Simulation summary

We ran DFT-r2SCAN on tetragonal Ta4NiB (P4/nbm) and found that its modulus of rigidity is 126 GPa and its E-modulus is 322 GPa.
We ran DFT-r2SCAN on monoclinic La4Sn5Si2 (P2/m) and found that its modulus of rigidity is 34 GPa and its E-modulus is 86 GPa.